Calculated properties

WSeO6 (P4/mmm, tetragonal) / PET-OMat-S (machine-learned potential) / volume: 13.6 Å³ per atom
NbHfSr2O6 (P4/mmm, tetragonal) / SevenNet-0 (machine-learned potential) / volume: 14.0 Å³ per atom